[DFT (LDA)] Cs₂IrClBr₅ in I4mm: electronic density of states near the Fermi level (within about 0.4 eV) = 0.890 states/eV per atom
[rev-vdW-DF2] Rh7Ga in Fm-3m, Sn substituting for Ga, 1 in 4: electronic density of states near the Fermi level (within about 0.4 eV) = 1.074 states/eV per atom
[hybrid DFT (HSE06)] Ca2In8Sn in Cmmm, Hf substituting for Ca, 1 in 6: electronic density of states near the Fermi level (within about 0.4 eV) = 0.432 states/eV per atom
[DFT (r2SCAN)] SrMg₄Zn in Pmma, neutral vacant strontium site, 48-atom cell: electronic density of states near the Fermi level (within about 0.4 eV) = 0.460 states/eV per atom
[DFT-PBEsol] Nb₂MoAlC₂ in P3m1, neutral vacant niobium site (site 4 of 4), 48-atom cell (remark: doubtful: the cells may differ in a second way, such as a distortion that only some of them made, so their differences needn't come from the stated change): electronic density of states near the Fermi level (within about 0.4 eV) = 0.482 states/eV per atom
[optB88-vdW] Hf₆CN in P3̄1c: electronic density of states near the Fermi level (within about 0.4 eV) = 0.748 states/eV per atom
[DFT (r2SCAN)] AgSnBi in R-3m, neutral Sn vacancy, 24-atom cell: electronic density of states near the Fermi level (within about 0.4 eV) = 0.273 states/eV per atom
[DFT (r2SCAN)] IrRh₂Co₃Ni₂ in C2/m: electronic density of states near the Fermi level (within about 0.4 eV) = 0.995 states/eV per atom, spin polarization near the Fermi level = -39.49 %, highest spin moment of any atom = 2.112 Bohr magnetons, ΔE_mix vs. I4/mmm IrRh₂Ni₅ and I4/mmm IrRh₂Co₅ = -3.374 meV per atom
[DFT (LDA)] ZrTaIr₂ in P4/mmm, neutral vacant iridium site, 32-atom cell: electronic density of states near the Fermi level (within about 0.4 eV) = 0.756 states/eV per atom
[DFT (r2SCAN)] beta-LiPb in Pm-3m, Ag substituting for Pb, 1 in 16: electronic density of states near the Fermi level (within about 0.4 eV) = 0.327 states/eV per atom
[DFT (r2SCAN)] CeIrGa₃ in Fmm2: electronic density of states near the Fermi level (within about 0.4 eV) = 1.485 states/eV per atom
[r2SCAN+rVV10] CaMg₅La₂ in C2/m, neutral vacant magnesium site (next to 4 Ca and 8 Mg), 32-atom cell: electronic density of states near the Fermi level (within about 0.4 eV) = 0.816 states/eV per atom
[DFT-PBEsol] BaIrPtS5O in P1: electronic density of states near the Fermi level (within about 0.4 eV) = 0.585 states/eV per atom, spin polarization near the Fermi level = -9.73 %, highest spin moment of any atom = 0.171 Bohr magnetons
[HISS] Sr₃Ir₂Ga₄ in C2/m, substitutional barium impurity at the strontium site (15-fold site), 1 in 12: electronic density of states near the Fermi level (within about 0.4 eV) = 0.447 states/eV per atom
[MS0] ZrRhAl₂ in P4/mmm: electronic density of states near the Fermi level (within about 0.4 eV) = 0.521 states/eV per atom
[hybrid DFT (HSE06)] In3Se2S2 in R3m, neutral In interstitial, 28-atom cell: electronic density of states near the Fermi level (within about 0.4 eV) = 0.131 states/eV per atom